* CoNiCuSn2 in P3m1: AM05 formation energy per atom -0.14 eV per atom
* CaOCl in #12: PBEsol formation energy per atom -2.24 eV per atom
* LiAg2NbSe2S2 in P2: HSE06 formation energy per atom -0.80 eV per atom
* TaZrMoS6 in P3m1: HSE06+D3(BJ) (remark: doubtful: it includes the strain energy of another functional's geometry) formation energy per atom -1.20 eV per atom
* TiFeNiSi$_{2}$ (titanium iron nickel silicide) in #119: r²SCAN formation energy per atom -0.46 eV per atom
* ordered Mg$_{0.5}$Hg$_{0.5}$Se in #12: LDA (remark: doubtful: it includes the strain energy of another functional's geometry) formation energy per atom -0.65 eV per atom
* NiZnAs in P4/nmm: SevenNet-l3i5 (machine-learned potential) formation energy per atom -0.22 eV per atom
* Fr$_{2}$K$_{2}$OBr$_{2}$ in #139: HSE06 formation energy per atom -1.52 eV per atom
* AlGaS2 in Cm: PET-OMat-S+D3(BJ) (machine-learned potential) formation energy per atom -0.81 eV per atom
* In$_{5}$Ga$_{2}$P$_{7}$ (indium gallium phosphide) in #160: LDA (remark: doubtful: it includes the strain energy of another functional's geometry) formation energy per atom -0.23 eV per atom
* ordered In$_{0.2}$Al$_{0.8}$P$_{0.8}$As$_{0.2}$ in #160: SCAN (remark: doubtful: it includes the strain energy of another functional's geometry) formation energy per atom -0.62 eV per atom
* PdSi$_{2}$P$_{3}$ in #44: optPBE-vdW (remark: doubtful: it includes the strain energy of another functional's geometry) formation energy per atom -0.24 eV per atom
* Y$_{2}$TiNbGe$_{2}$ (yttrium titanium niobium germanide) in #115: r²SCAN formation energy per atom -0.79 eV per atom
* SrMn$_{2}$Bi$_{2}$ intermetallic in #164: PBEsol (remark: not the ground state) formation energy per atom 0.10 eV per atom
* TaPtSi in P63mc: PBEsol formation energy per atom -0.58 eV per atom
* Zn3Ga3Sb2AsS3 in Cm: r2SCAN+D3(BJ)-ATM formation energy per atom -0.56 eV per atom
* SnPb2GeSe8 in P2/m: r2SCAN+rVV10 formation energy per atom -0.18 eV per atom
* MoNiSi2 in P4/nmm: OFR2 (remark: doubtful: it includes the strain energy of another functional's geometry) formation energy per atom -0.47 eV per atom
* RbLiSe in P-6m2: RPA@r2SCAN (remark: doubtful: it includes the strain energy of another functional's geometry) formation energy per atom -1.35 eV per atom
* W$_{2}$NbAl intermetallic in #131: SCAN (remark: doubtful: it includes the strain energy of another functional's geometry) formation energy per atom -0.15 eV per atom
* Au$_{2}$AgSn intermetallic in #123: LDA formation energy per atom -0.09 eV per atom
* MgGeSe$_{2}$ in #164: PBEsol formation energy per atom -0.69 eV per atom
* ordered CaCuSi$_{0.5}$Ge$_{0.5}$ in #187: LDA formation energy per atom -0.46 eV per atom
* ordered Cd$_{0.8}$Zn$_{0.2}$S in #119: LDA formation energy per atom -0.73 eV per atom
* Na$_{2}$HPS$_{4}$ in #8: PBEsol formation energy per atom -0.67 eV per atom
* ordered Mg$_{2}$Sn$_{0.5}$Ge$_{0.5}$O$_{4}$ in #156: LDA (remark: doubtful: it includes the strain energy of another functional's geometry) formation energy per atom -2.53 eV per atom
* Hf2Zr3In in P4/mmm: HSE06 (remark: doubtful: it includes the strain energy of another functional's geometry) formation energy per atom -0.10 eV per atom
* MgAuZn2 in I-4m2: PET-OMat-S (machine-learned potential) formation energy per atom -0.27 eV per atom
* Ti$_{2}$Ru$_{2}$C$_{3}$N in #65: HSE06 formation energy per atom -0.22 eV per atom
* LaCu$_{4}$ intermetallic in #139: PBEsol formation energy per atom -0.03 eV per atom
* Sr2ZnBi2 in Cmc21: r²SCAN formation energy per atom -0.84 eV per atom
* stannite Cu$_{2}$HgGeS$_{4}$: PBEsol+D3(BJ) formation energy per atom -0.40 eV per atom